Calculated properties

triclinic ordered Fe₃Al₁.₅In₀.₅Si₃ (space group P1, triclinic) was studied in PBE0 (remark: doubtful: it includes the strain energy of another functional's geometry), where its enthalpy of mixing ΔH_mix from the P1̄ end members Fe₃Al₂Si₃ and Fe₃In₂Si₃ equals -4.714 meV/atom.